DFT results

1. Sc3Pt2Au (space group P4/mmm, No. 123), Au_Pt^×, calculated in a cell of 24 atoms: r²SCAN average outward displacement of the defect's nearest neighbors 0.031 Å, displacement d_max of the most displaced host atom 0.103 Å
2. Pt2PdAl (space group P4/mbm, No. 127), Ga_Al, on 1 of 8 sublattice sites: r2SCAN+SOC DOS near EF (about ±0.4 eV) 0.538 states/eV per atom
3. strontium orthostannate (space group P42/ncm, No. 138), vanadium at the Sn position, on 1 of 4 sublattice sites: PBEsol a 5.718 Å, c-axis lattice parameter 12.31 Å, doped-site bond distance d_avg, averaged over the 6 nearest neighbours 1.949 Å, relative change in volume per atom -2.777 %
4. LiOsCl6 (space group C2/m): r²SCAN maximum atom-resolved spin moment 1.748 μ_B